First-principles data

Compound & Case & Method & Remark & Core-level O 1s binding-energy shift (relative to O bonded to C in gaseous CoCp(CO)2) [eV] \\
\hline
bare GaN(10-10) & O atom (bonded to C, and to Ga of the surface) of intact adsorbed CoCp(CO)2, coverage 1.01 per nm² & HSE06 ΔSCF on r2SCAN+rVV10 geometries & not checked against measurements & -2.39 \\